First-principles data

Fe5Ta4Hf (P4/mmm, No. 123) was studied in r2SCAN, where its interband ε2 (3 eV) equals 20 and its interband ε2 (5 eV) equals 14. ZnCdGeSe4 (I-4, No. 82) was studied in r2SCAN + spin-orbit coupling, where its valence split off energy equals 0.36 eV, its valence spin splitting equals 0.00 meV, its valence spin splitting coefficient α equals 0.06 eV Å, its conduction spin splitting equals 0.00 meV and its conduction spin splitting coefficient α equals 0.09 eV Å. Within r2SCAN, Ir3Ni (Cmmm, No. 65) is found to have a volume of 13.6 Å³/atom. Within r2SCAN, Al2Au4MgSc (R-3m, No. 166) is found to have a width of hyperbolic range of 0.00 eV and a mean interband ε2 from 800 to 2500 nm of 43. Within HSE06, AsS2 (C2/m, No. 12) is found to have a computed band gap of 1.65 eV. Rb2NaUCl6 (P21/c) was studied in HSE06, where its computed band gap equals 3.16 eV. Within r2SCAN+rVV10, Ta2CaTl2O7 (C2/m, No. 12) is found to have a mean Bader basin volume (Tl) of 26.1 Å³, a mean Bader basin volume (Ca) of 12.2 Å³, a mean Bader basin volume (Ta) of 8.8 Å³ and a mean Bader basin volume (O) of 13.4 Å³. WVZr (Imma, No. 74) was studied in r2SCAN, where its computed band gap with spin-orbit coupling equals 0.00 eV.